Task: estimate the r²SCAN result for Ca2IrZnN (P4/mmm).
Answer: mean Bader charge (Ca) 1.37 e, mean Bader charge (Ir) -0.53 e, mean Bader charge (Zn) -0.84 e and mean Bader charge (N) -1.38 e

Task: estimate the r²SCAN result for CsCrO3Cl (Pnma).
Answer: mean Bader charge (Cs) 0.92 e, mean Bader charge (Cr) 2.09 e, mean Bader charge (Cl) -0.57 e and mean Bader charge (O) -0.82 e

Task: estimate the r²SCAN result for Na4(SeO4)2·3H2O (Fdd2).
Answer: mean Bader charge (Na) 0.90 e, mean Bader charge (H) 0.62 e, mean Bader charge (Se) 2.97 e and mean Bader charge (O) -1.20 e

Q: What does r²SCAN give for TiPd2Pt5 (Pbam)?
A: The mean Bader charge (Ti) is 1.69 e, the mean Bader charge (Pd) is -0.03 e and the mean Bader charge (Pt) is -0.32 e.

Q: What does r²SCAN give for Al4GeS4 (Pa-3)?
A: The mean Bader charge (Al) is 2.16 e, the mean Bader charge (Ge) is -2.22 e and the mean Bader charge (S) is -1.61 e.

Q: What does r²SCAN give for Pd3AuGa2 (Ibam)?
A: The mean Bader charge (Pd) is -0.29 e, the mean Bader charge (Au) is -0.40 e and the mean Bader charge (Ga) is 0.63 e.

Q: What does r2SCAN+rVV10 give for Er2Te5O13 (P-1)?
A: The mean Bader charge (Er) is 2.28 e, the mean Bader charge (Te) is 2.41 e and the mean Bader charge (O) is -1.28 e.

Task: estimate the r²SCAN result for MnFeZn (I4mm).
Answer: mean Bader charge (Mn) 0.26 e, mean Bader charge (Fe) -0.05 e and mean Bader charge (Zn) -0.22 e

Q: What does r2SCAN+rVV10 give for ordered WTe0.5Se1.5 (Pm)?
A: The mean Bader charge (W) is 1.04 e, the mean Bader charge (Te) is -0.28 e and the mean Bader charge (Se) is -0.60 e.

Q: What does r²SCAN give for Mg2PdAu4Zn (P4/mmm)?
A: The mean Bader charge (Mg) is 1.64 e, the mean Bader charge (Pd) is -0.30 e, the mean Bader charge (Au) is -0.85 e and the mean Bader charge (Zn) is 0.44 e.

Q: What does r²SCAN give for Y3Sc (Pmmn)?
A: The mean Bader charge (Y) is 0.25 e and the mean Bader charge (Sc) is -0.74 e.

Q: What does r2SCAN+rVV10 give for K8As2Po (Immm)?
A: The mean Bader charge (K) is 0.71 e, the mean Bader charge (As) is -2.07 e and the mean Bader charge (Po) is -1.54 e.